Simulation summary

hexagonal La2O3 in P-3m1, Al on La's site next to interstitial H, charge 0, spin 1/2, about C1 symmetry, nucleus: La with 7 O at 2.33 to 2.92 Å, 3.74 Å from the atom with the most spin; HSE06 (remark: this charge is never the stable one; the cell is far too small for this state; the isotropic part lacks core polarization); smallest-magnitude principal value of the ¹³⁹La hyperfine tensor: 46.0 MHz; intermediate-magnitude principal value of the ¹³⁹La hyperfine tensor: 51.0 MHz; eigenvalue of the ¹³⁹La hyperfine interaction tensor with the largest absolute value: 64.1 MHz